- TaNb2V3Mn6 (Cmmm, #65): DFT-HSE06 DOS within ~0.4 eV of E_F 0.220 states/eV per atom, max. Γ phonon freq. (computed cell) 370.0 cm-1
- SrCa2NAs (P4/mmm, #123): GAM E_f -0.53 eV/atom
- Mg3ZnSeTe3 (Cm, #8): DFT-HSE06 computed smallest valence-to-conduction band gap at the same k-point 2.506 eV
- Mg3Zn2S3Se2 (R3m, #160), uniaxial strain ∥ [1-100]: -2.25%, transverse dimensions constant: DFT-PBEsol wavenumber of the lowest-lying optical phonon at the Brillouin zone centre (negative if imaginary) 30.37 cm-1, mean electronic dielectric constant ε_∞ 5.265, directionally averaged long-wavelength refractive index 2.295
- RbK2ReO4 (I-4, #82), at p = 15 GPa: GW (G0W0@r²SCAN) computed band gap 4.97 eV
- MoZnB4 (Immm): DFT-PBEsol ρ(300 K) 32.5 μΩ·cm
- aluminum orthovanadate (Cmcm, #63): DFT-PBEsol wavenumber of the lowest-lying optical phonon at the Brillouin zone centre (negative if imaginary) 179.6 cm-1, mean electronic dielectric constant ε_∞ 4.122, directionally averaged long-wavelength refractive index 2.030
- MgYZn2Ga (I-4m2, #119), cell parameters taken from MgYZn2Pb: DFT-PBEsol DOS within ~0.2 eV of E_F 0.530 states/eV per atom
- Hf2NbCN2 (I4/mmm, #139): DFT-PBEsol wavenumber of the lowest-lying optical phonon at the Brillouin zone centre (negative if imaginary) 122.4 cm-1, phonon-limited basal-plane resistivity at 300 K 12.62 μΩ·cm, phonon-induced electrical resistivity in the c direction at 300 K 49.48 μΩ·cm, electron-phonon coupling parameter 0.600, electronic MFP λ_e (T = 300 K) 5.588 nm
- ScNb2B4 (Immm, #71): PET-OMAD-S (machine-learned potential) E_f -0.88 eV/atom
- AgAuCl4 (C2/c), +2% biaxial strain in the (001) plane: DFT (LDA) E_strained − E_unstrained 1.124 meV atom⁻¹, mean in-plane stress σ_∥ (positive = tensile) 0.390 GPa
- CaAlNO (Pmc2_1, #26): DFT-PBEsol wavenumber of the lowest-lying optical phonon at the Brillouin zone centre (negative if imaginary) 125.7 cm-1, mean electronic dielectric constant ε_∞ 4.280, directionally averaged long-wavelength refractive index 2.069